Simulation summary

Compound & Space group & Case & Functional & Substitution energy [eV] \\
\hline
CoNiSi$_{4}$ & R$\bar{3}$m & Au atom occupying a Ni lattice site, 1 in 4 & PET-OMat-S (machine-learned potential) & 2.03 \\
lautite (CuAsS) & Pnma & P atom occupying a S lattice site, 1 in 8 & SevenNet-l3i5 (machine-learned potential) & 0.45 \\